| Formula | Space group | Functional | Result |
|---|---|---|---|
| BiGaO3 | Pmc21 | r²SCAN | maximum longitudinal piezoelectric coefficient e_33* 4.63 C m⁻²; maximum longitudinal piezoelectric coefficient d_33* 34.6 pC/N; highest shear-mode piezoelectric charge coefficient 82.5 pC/N; absolute value of the hydrostatic piezoelectric charge coefficient 19.6 pC/N; highest longitudinal piezoelectric coefficient g 108 mV m/N; largest squared electromechanical coupling coefficient for thickness vibration 22.2 % |
| zinc tin phosphide | P-4m2 | r²SCAN | maximum longitudinal piezoelectric coefficient e_33* 0.01 C m⁻²; maximum longitudinal piezoelectric coefficient d_33* 0.1 pC/N; highest shear-mode piezoelectric charge coefficient 0.4 pC/N; absolute value of the hydrostatic piezoelectric charge coefficient 0.0 pC/N; highest longitudinal piezoelectric coefficient g 1.0 mV m/N; largest squared electromechanical coupling coefficient for thickness vibration 0.0 % |
| Cd4BeTe5 | I-4 | r2SCAN+rVV10 and r2SCAN | maximum longitudinal piezoelectric coefficient e_33* 0.09 C m⁻²; maximum longitudinal piezoelectric coefficient d_33* 2.0 pC/N; highest shear-mode piezoelectric charge coefficient 3.9 pC/N; absolute value of the hydrostatic piezoelectric charge coefficient 0.0 pC/N; highest longitudinal piezoelectric coefficient g 21.9 mV m/N; largest squared electromechanical coupling coefficient for thickness vibration 0.1 % |
| La3CuSiSe7 | P63 | r2SCAN+rVV10 and r2SCAN | maximum longitudinal piezoelectric coefficient e_33* 0.48 C m⁻²; maximum longitudinal piezoelectric coefficient d_33* 10.5 pC/N; highest shear-mode piezoelectric charge coefficient 14.1 pC/N; absolute value of the hydrostatic piezoelectric charge coefficient 1.6 pC/N; highest longitudinal piezoelectric coefficient g 70.7 mV m/N; largest squared electromechanical coupling coefficient for thickness vibration 1.8 % |
| TiTa(PO4)3 | R3c | r²SCAN | maximum longitudinal piezoelectric coefficient e_33* 0.07 C m⁻²; maximum longitudinal piezoelectric coefficient d_33* 1.4 pC/N; highest shear-mode piezoelectric charge coefficient 1.4 pC/N; absolute value of the hydrostatic piezoelectric charge coefficient 1.0 pC/N; highest longitudinal piezoelectric coefficient g 14.4 mV m/N; largest squared electromechanical coupling coefficient for thickness vibration 0.1 % |
| SiBPN4 | R3 | r²SCAN | maximum longitudinal piezoelectric coefficient e_33* 0.20 C m⁻²; maximum longitudinal piezoelectric coefficient d_33* 1.1 pC/N; highest shear-mode piezoelectric charge coefficient 2.6 pC/N; absolute value of the hydrostatic piezoelectric charge coefficient 0.3 pC/N; highest longitudinal piezoelectric coefficient g 19.7 mV m/N; largest squared electromechanical coupling coefficient for thickness vibration 0.2 % |
| Gd3Y13O24 | C2 | r2SCAN and HSE06 | maximum longitudinal piezoelectric coefficient e_33* 0.02 C m⁻²; maximum longitudinal piezoelectric coefficient d_33* 0.1 pC/N; highest shear-mode piezoelectric charge coefficient 0.1 pC/N; absolute value of the hydrostatic piezoelectric charge coefficient 0.1 pC/N; highest longitudinal piezoelectric coefficient g 0.8 mV m/N; largest squared electromechanical coupling coefficient for thickness vibration 0.0 % |
| ZnNi2WO6 | R3 | r2SCAN+U and HSE06 | maximum longitudinal piezoelectric coefficient e_33* 3.20 C m⁻²; maximum longitudinal piezoelectric coefficient d_33* 27.6 pC/N; highest shear-mode piezoelectric charge coefficient 49.5 pC/N; absolute value of the hydrostatic piezoelectric charge coefficient 24.2 pC/N; highest longitudinal piezoelectric coefficient g 119 mV m/N; largest squared electromechanical coupling coefficient for thickness vibration 24.9 % |
| ZnInAlTe2Se2 | P1 | r2SCAN+rVV10 and r2SCAN | maximum longitudinal piezoelectric coefficient e_33* 0.18 C m⁻²; maximum longitudinal piezoelectric coefficient d_33* 2.9 pC/N; highest shear-mode piezoelectric charge coefficient 5.2 pC/N; absolute value of the hydrostatic piezoelectric charge coefficient 0.4 pC/N; highest longitudinal piezoelectric coefficient g 32.4 mV m/N; largest squared electromechanical coupling coefficient for thickness vibration 0.4 % |
| ZnTiN2 | Pna21 | r²SCAN | maximum longitudinal piezoelectric coefficient e_33* 0.89 C m⁻²; maximum longitudinal piezoelectric coefficient d_33* 7.0 pC/N; highest shear-mode piezoelectric charge coefficient 7.7 pC/N; absolute value of the hydrostatic piezoelectric charge coefficient 1.3 pC/N; highest longitudinal piezoelectric coefficient g 45.4 mV m/N; largest squared electromechanical coupling coefficient for thickness vibration 2.3 % |
| B8O | Cm | r²SCAN | maximum longitudinal piezoelectric coefficient e_33* 0.21 C m⁻²; maximum longitudinal piezoelectric coefficient d_33* 0.6 pC/N; highest shear-mode piezoelectric charge coefficient 1.3 pC/N; absolute value of the hydrostatic piezoelectric charge coefficient 0.2 pC/N; highest longitudinal piezoelectric coefficient g 8.7 mV m/N; largest squared electromechanical coupling coefficient for thickness vibration 0.1 % |
| Mg2ZnCrN4 | I-42m | r²SCAN | maximum longitudinal piezoelectric coefficient e_33* 0.66 C m⁻²; maximum longitudinal piezoelectric coefficient d_33* 4.0 pC/N; highest shear-mode piezoelectric charge coefficient 7.6 pC/N; absolute value of the hydrostatic piezoelectric charge coefficient 0.0 pC/N; highest longitudinal piezoelectric coefficient g 31.6 mV m/N; largest squared electromechanical coupling coefficient for thickness vibration 1.4 % |
| NbP2S8 | P-4n2 | r²SCAN | maximum longitudinal piezoelectric coefficient e_33* 0.02 C m⁻²; maximum longitudinal piezoelectric coefficient d_33* 1.1 pC/N; highest shear-mode piezoelectric charge coefficient 2.5 pC/N; absolute value of the hydrostatic piezoelectric charge coefficient 0.0 pC/N; highest longitudinal piezoelectric coefficient g 20.2 mV m/N; largest squared electromechanical coupling coefficient for thickness vibration 0.1 % |
| Cu2HgSiSe3S | Cm | r²SCAN | maximum longitudinal piezoelectric coefficient e_33* 0.43 C m⁻²; maximum longitudinal piezoelectric coefficient d_33* 5.9 pC/N; highest shear-mode piezoelectric charge coefficient 14.5 pC/N; absolute value of the hydrostatic piezoelectric charge coefficient 2.0 pC/N; highest longitudinal piezoelectric coefficient g 40.9 mV m/N; largest squared electromechanical coupling coefficient for thickness vibration 1.2 % |
| K3B3O4(OH)4·2H2O | Cmc21 | r²SCAN | maximum longitudinal piezoelectric coefficient e_33* 0.23 C m⁻²; maximum longitudinal piezoelectric coefficient d_33* 6.7 pC/N; highest shear-mode piezoelectric charge coefficient 15.1 pC/N; highest longitudinal piezoelectric coefficient g 118 mV m/N; peak electromechanical coupling k² of the shear thickness mode 4.9 %; thin-film piezo coefficient e31f (max.) 0.29 C m⁻² |
| BaCuFeF7 | Cc | r2SCAN+U and HSE06 | maximum longitudinal piezoelectric coefficient e_33* 0.31 C m⁻²; maximum longitudinal piezoelectric coefficient d_33* 7.9 pC/N; highest shear-mode piezoelectric charge coefficient 9.9 pC/N; absolute value of the hydrostatic piezoelectric charge coefficient 2.8 pC/N; highest longitudinal piezoelectric coefficient g 84.1 mV m/N; largest squared electromechanical coupling coefficient for thickness vibration 1.2 % |